DFT results

cubic BAs (boron arsenide) in F$\bar{4}$3m, coherent (111) twin boundary, a rotation twin, with 2×10²⁰ free holes per cm³
functional: r²SCAN
remark: not checked against measurements
planar fault energy: 15.2 mJ/m²

cubic InP (indium phosphide) in F$\bar{4}$3m, coherent (111) twin boundary, a rotation twin, with 10×10²⁰ free electrons per cm³
functional: HSE06 on r2SCAN geometries
remark: not checked against measurements; the cell has little or no gap
planar fault energy: 8.4 mJ/m²

hexagonal GaN (gallium nitride) in P6$_{3}$mc, deformation-type intrinsic stacking fault (I2) on (0001), under 3% compressive strain along the plane's normal, counting the work against that constant stress
functional: PBEsol on r2SCAN geometries
remark: not checked against measurements
planar fault energy: 56.4 mJ/m²

Ir in Fm-3m, coherent twin boundary on (111), under 2% tensile biaxial strain in the plane
functional: LDA on r2SCAN geometries
remark: not checked against measurements
planar fault energy: 159 mJ/m²

hexagonal BeO (beryllium oxide) in P6$_{3}$mc, inversion boundary (IDB* model) with (10$\bar{1}$0) boundary plane, under 2% compressive biaxial strain in the plane
functional: LDA on r2SCAN geometries
remark: not checked against measurements
planar fault energy: 324 mJ/m²

GaAs in F-43m, antiphase boundary on (110), after sliding sideways from the ideal structure
functional: PBEsol on r2SCAN geometries
remark: not checked against measurements
planar fault energy: 421 mJ/m²

I2 stacking fault on (0001) in a random wurtzite Ga0.75Al0.25N alloy, without segregation
functional: PBEsol on r2SCAN geometries
remark: the same calculation in r2SCAN missed its lab check
planar fault energy: 60.0 mJ/m²

Ge in P63/mmc, I3 (T2) stacking fault on (0001)
functional: HSE06 on r2SCAN geometries
remark: not checked against measurements
planar fault energy: -79.9 mJ/m²

MgO in Fm-3m, coherent twin boundary through the cations on (111)
functional: r²SCAN
remark: not checked against measurements
planar fault energy: 1118 mJ/m²

hexagonal Hf (hafnium) in P6$_{3}$/mmc, (0001) intrinsic stacking fault with ...ABABCBCB... stacking, under 2% compressive biaxial strain in the plane
functional: r²SCAN
remark: not checked against measurements
planar fault energy: 193 mJ/m²

hexagonal InN (indium nitride) in P6$_{3}$mc, deformation-type intrinsic stacking fault (I2) on (0001), under 2% tensile biaxial strain in the plane
functional: r²SCAN
remark: not checked against measurements
planar fault energy: 111 mJ/m²

cubic Au (gold) in Fm$\bar{3}$m, coherent (111) twin boundary, under 2% compressive biaxial strain in the plane
functional: r²SCAN
remark: not checked against measurements
planar fault energy: 2.7 mJ/m²

ZnTe in F-43m, shifted antiphase boundary on (110), after sliding sideways from the ideal structure
functional: r²SCAN
remark: not checked against measurements
planar fault energy: 367 mJ/m²

cubic GaSb (gallium antimonide) in F$\bar{4}$3m, four-layer hexagonal inclusion on (111), both faces together
functional: r²SCAN
remark: not checked against measurements
planar fault energy: 99.0 mJ/m²
unrelaxed fault energy: 101 mJ/m²

hexagonal ZnO (zinc oxide) in P6$_{3}$mc, deformation-type intrinsic stacking fault (I2) on (0001)
functional: PBEsol on r2SCAN geometries
remark: the same calculation in r2SCAN missed its lab check
planar fault energy: 53.6 mJ/m²

cubic ZnSe (zinc selenide) in F$\bar{4}$3m, APB on (110), after sliding sideways from the ideal structure, with 10×10²⁰ free holes per cm³
functional: PBEsol on r2SCAN geometries
remark: not checked against measurements
planar fault energy: 1495 mJ/m²